{"compound": "YCoGa5", "space_group": "P4/mmm", "system": "neutral Co self-interstitial (Co(i)), supercell size: 28 atoms, reference: pure elements", "method": "DFT (PBE)", "formation energy [eV]": 0.64}
{"compound": "Al2PAs", "space_group": "R3m", "system": "neutral As self-interstitial (As(i)), supercell size: 28 atoms, reference: pure elements", "method": "DFT (PBEsol)", "formation energy [eV]": 3.16}
{"compound": "Ge9Si5", "space_group": "Cm", "system": "neutral antisite Si on the Ge sublattice (Si(Ge)) (site 7 of 9), supercell size: 42 atoms, chemical potential limit: Ge-rich", "method": "PW91", "remark": "doubtful: it includes the strain energy of another functional's geometry", "formation energy [eV]": -0.22}
{"compound": "tungsten monoboride (WB)", "space_group": "C2/c", "system": "neutral vacancy on the W sublattice (V(W)), supercell size: 32 atoms, chemical potential limit: W-rich", "method": "DFT (PBE)", "formation energy [eV]": 1.45}